Calculated properties

Within r²SCAN, an O atom (bonded to 2 In and 1 Ga; 3.27 Å from the defect) (the lower in coupling of 2 such) at an O vacancy holding one H (charge -1; as H on metal; the missing O was bonded to 1 In and 2 Ga; nearest metals In at 1.7 Å, Ga at 1.9 Å, Ga at 2.4 Å, In at 3.2 Å and Ga at 3.4 Å) in amorphous ternary oxide containing indium and gallium in a mole ratio of 2 to 1 (remark: such values missed their lab check; a learned potential made the glass; it may ionize in a larger cell; metals trap two of the electrons, and in HSE06 such forms are almost never as stable as charge +1) is found to have a quadrupole coupling C_Q of ¹⁷O of 4.64 MHz and a field-gradient asymmetry η of 0.50.
Within LAK on r²SCAN geometries, an O atom (bonded to 2 In and 1 Ga; 3.63 Å from the defect) at an O vacancy (charge 0; the missing O was bonded to 1 In and 2 Ga; nearest metals Ga at 1.3 Å, Ga at 1.4 Å, In at 2.6 Å, Ga at 3.3 Å and In at 3.7 Å) in amorphous ternary oxide containing indium and gallium in a mole ratio of 1 to 5 (remark: such values missed their lab check; a learned potential made the glass) is found to have a quadrupole coupling C_Q of ¹⁷O of 5.16 MHz.
An O atom (bonded to 4 Ga at 1.87 to 2.22 Å) in amorphous ternary oxide containing indium and gallium in a mole ratio of 1 to 2 (quenched structure 7, no defects) was studied in LAK on r²SCAN geometries (remark: such values missed their lab check; a learned potential made the glass), where its quadrupole coupling C_Q of ¹⁷O equals 2.45 MHz.
An O atom (bonded to 3 In; 3.39 Å from the defect) at an O vacancy holding two H (charge +2; as one H on metal and a hydroxyl; the missing O was bonded to 4 In; nearest metals In at 1.9 Å, In at 2.4 Å, In at 2.5 Å, In at 2.9 Å and Zn at 3.5 Å) in amorphous ternary oxide containing indium and zinc in a mole ratio of 2 to 1 was studied in HSE06 on r²SCAN geometries (remark: such values missed their lab check; a learned potential made the glass), where its quadrupole coupling C_Q of ¹⁷O equals 5.81 MHz.
Within LAK on r²SCAN geometries, an O atom (bonded to 3 In and 1 Zn; to 2 In and 2 Zn without the defect; 2.19 Å from the defect) at an O vacancy (charge +2; the missing O was bonded to 2 In and 2 Zn; nearest metals In at 2.1 Å, Zn at 2.2 Å, In at 2.6 Å, Zn at 2.8 Å and In at 3.4 Å) in amorphous In-Ga-Zn-O (In:Ga:Zn = 5:1:3) (remark: such values missed their lab check; a learned potential made the glass) is found to have a quadrupole coupling C_Q of ¹⁷O of 2.17 MHz.
Within r²SCAN, an O atom (bonded to 2 In and 2 Zn; 3.16 Å from the defect) at an O vacancy with one H 3.7 Å away (charge -1; as H on metal; the missing O was bonded to 3 In; the metals nearest to the vacant site are In at 1.9 Å, In at 2.0 Å, In at 2.4 Å, In at 2.7 Å and Zn at 4.0 Å) in amorphous In-Zn oxide (In:Zn = 5:1) (remark: such values missed their lab check; a learned potential made the glass; the structure isn't a minimum in HSE06; it may ionize in a larger cell; metals trap two of the electrons, and in HSE06 such forms are almost never as stable as charge +1) is found to have a quadrupole coupling C_Q of ¹⁷O of -2.42 MHz and a field-gradient asymmetry η of 0.13.
Within r²SCAN, an O atom (bonded to 1 Ga and 2 Zn; 2.97 Å from the defect) at an O vacancy (charge 0; the missing O was bonded to 1 Ga and 3 Zn; nearest metals Zn at 1.6 Å, Zn at 1.6 Å, Zn at 1.9 Å, Ga at 2.2 Å and Ga at 3.2 Å) in amorphous ternary oxide containing gallium and zinc in a mole ratio of 1 to 1 (remark: such values missed their lab check; a learned potential made the glass) is found to have a quadrupole coupling C_Q of ¹⁷O of 4.32 MHz and a field-gradient asymmetry η of 0.78.
Within LAK on r²SCAN geometries, an O atom (bonded to 1 In, 1 Ga and 1 Zn; to 1 In and 2 Ga without the defect; 3.16 Å from the defect) at interstitial H (charge -1; as a hydroxyl; nearest metals In at 2.4 Å, Ga at 2.5 Å, Ga at 2.7 Å, In at 2.8 Å and In at 2.8 Å) in amorphous In-Ga-Zn-O (In:Ga:Zn = 1:4:1) (remark: such values missed their lab check; a learned potential made the glass; metals trap two of the electrons, and in HSE06 such forms are almost never as stable as charge +1; includes a lasting rearrangement of the glass) is found to have a quadrupole coupling C_Q of ¹⁷O of 5.38 MHz.